1. orthorhombic intermetallic YFe (Cmcm): DFT-r2SCAN density 5.45 g/cm³, energy above competing phases 126 meV/atom, cohesive energy 4.28 eV/atom, states at Fermi level 0.75 per eV per atom
2. rhombohedral NbCO$_{4}$ (R$\bar{3}$): r2SCAN+rVV10 density 3.14 g/cm³, energy above competing phases 61 meV/atom, cohesive energy 6.48 eV/atom
3. rhombohedral nickel aluminum titanium oxide (NiAl$_{2}$TiO$_{6}$) (R3): DFT-r2SCAN density 4.61 g/cm³, energy above competing phases 35 meV/atom, cohesive energy 6.22 eV/atom
4. orthorhombic intermetallic MgFeAg$_{2}$ (Pmma): DFT-r2SCAN density 7.56 g/cm³, energy above competing phases 48 meV/atom, cohesive energy 3.10 eV/atom, states at Fermi level 0.36 per eV per atom
5. Li6Mn2O5F3 (Cc): r2SCAN+U density 3.55 g/cm³, energy above competing phases 66 meV/atom
6. orthorhombic strontium magnesium sulfide (Sr$_{2}$Mg$_{3}$S$_{5}$) (Pmn2$_{1}$): DFT-r2SCAN density 2.74 g/cm³, energy above competing phases 46 meV/atom, cohesive energy 4.30 eV/atom
7. GaTi3O6 (P1): r2SCAN+U density 4.22 g/cm³, energy above competing phases 59 meV/atom
8. monoclinic manganese vanadium sulfide (MnV$_{2}$S$_{4}$) (C2/m): r2SCAN+rVV10 density 3.96 g/cm³, cohesive energy 4.88 eV/atom
9. AuTe2Cl (Cmcm): r2SCAN+rVV10 density 7.59 g/cm³, energy above competing phases -45 meV/atom, cohesive energy 2.88 eV/atom, states at Fermi level 0.06 per eV per atom
10. orthorhombic intermetallic MgPtSn$_{2}$ (Cmce): DFT-r2SCAN density 8.58 g/cm³, energy above competing phases 102 meV/atom, cohesive energy 3.92 eV/atom, states at Fermi level 0.29 per eV per atom
11. Zn2Nb2Se5 (P3): r2SCAN+rVV10 density 6.04 g/cm³, energy above competing phases 65 meV/atom, cohesive energy 4.26 eV/atom, states at Fermi level 0.10 per eV per atom
12. orthorhombic barium magnesium vanadium fluoride (BaMgVF$_{6}$) (Cccm): r2SCAN+U density 4.08 g/cm³, energy above competing phases 32 meV/atom